crystal  system  method  remark  σ_peak (O K-edge absorption, 1st of 4 peaks) [Mb]  X-ray absorption cross-section σ at the 2nd of 4 O K-edge peaks [Mb]  O K-edge XAS peak height (absolute cross section, 3rd of 4 peaks) [Mb]  maximum cross-section of the 4th of 4 peaks in the O K-edge absorption spectrum [Mb]
amorphous In-Zn oxide (In:Zn = 1:5)  O atom (neighbours Zn at 1.88 Å (which has 3 O), Zn at 1.90 Å (4 O), Zn at 1.92 Å (4 O); 3.35 Å from the defect) at an O vacancy (charge 0; the missing O was bonded to 4 Zn; nearest metals Zn at 1.6 Å, Zn at 1.7 Å, Zn at 1.8 Å, Zn at 2.0 Å and Zn at 3.4 Å), 1 eV broadening, energy scale calibrated to ZnO's measured peak  r2SCAN with half a core hole  not checked against measurements; a learned potential made the glass  0.74  0.99  0.52  0.49